First-principles data

According to DFT (PBE), CuCaOS (#47) (20 GPa) has an a-axis length of 3.212 Å, a lattice constant b of 4.091 Å, a c of 4.166 Å, a density of 4.601 g/cm³, a mean nearest-neighbor separation of 2.194 Å and a shortest Ca–neighbor distance in the first coordination shell of 2.601 Å. At the DFT (PBEsol) level, MnO (R-3m) (+1% uniaxial strain along [11-20]) shows an average electron effective mass of 0.32 mₑ. According to PET-OMat-S (machine-learned potential), ordered Si0.5Ge0.5 (#187) (+1% uniaxial strain parallel to [11-20]) has an elastic strain energy of 0.799 meV per atom and a uniaxial stress σ (positive in tension) of 1.221 GPa. At the CHGNet 0.3.0 (machine-learned potential) level, YO (yttrium(II) oxide) (#216) (under biaxial strain of +1% in the (110) plane) shows a cell volume per atom of 18.2 A^3/atom.